Calculated properties

According to BEEF-vdW on rev-vdW-DF2 geometries, an ordered monolayer of the sulfonic acid C10H5F17O3S (R-SO3H → RSO3* + ½ H2, R = 1H,1H,2H,2H-perfluorodecyl) on clean Au(111) (3.43 molecules per nm², 1 per cell) (remark: this kind of calculation missed its lab check; such changes were mostly too negative; without the herringbone reconstruction) has a work function change upon coating of 1.53 eV.
According to DD-PBE0 on HSE06 geometries, a nitrogen atom occupying a phosphorus lattice site neighboring a missing gallium atom in zinc-blende GaP (F$\bar{4}$3m, #216) (charge -2, spin 1/2, about C1 symmetry, nucleus: P with 4 Ga at 2.36 to 2.38 Å, 3.94 Å from the atom with the most spin) (remark: the isotropic part lacks core polarization) has a ³¹P isotropic hyperfine interaction a$_{iso}$ of 19.2 MHz and an anisotropic part of the ³¹P hyperfine tensor, (A∥ − a$_{iso}$)/2 of 11.1 MHz.
At the DFT-r2SCAN level, ruthenium hopping between interstitial positions in zinc-blende ZnS (path: the lowest for long-range travel, charge 0) (remark: not checked against measurements) shows a migration energy E$_m$ at ΔV/V$_0$ = -1.5% (hydrostatic) of 0.716 eV, a migration energy E$_m$ at ΔV/V$_0$ = +1.5% (hydrostatic) of 0.596 eV, an E$_m$ at -2% biaxial (001) in-plane strain, most favourable orientation of 0.671 eV, an E$_m$ at +2% biaxial (001) in-plane strain, most favourable orientation of 0.569 eV, a lowest migration barrier over all orientations with uniaxial stress along [110] giving -1% strain of 0.644 eV and a lowest migration barrier over all orientations with uniaxial stress along [110] giving +1% strain of 0.609 eV.
According to DFT-HSE06, an antimony-vacancy complex in diamond-cubic Ge (Fd$\bar{3}$m, #227) (at the measured lattice, charge -2, spin 1/2, about Cs symmetry, nucleus: Ge with 4 Ge at 2.45 to 2.46 Å, 4.28 Å from the atom with the most spin, mean of 2 alike) (remark: probably depends on the cell's size; the isotropic part lacks core polarization) has an isotropic hyperfine coupling A$_{iso}$ of the ⁷³Ge nucleus of -3.49 MHz and a ⁷³Ge dipolar hyperfine constant T (A∥ = a$_{iso}$ + 2T) of -1.16 MHz.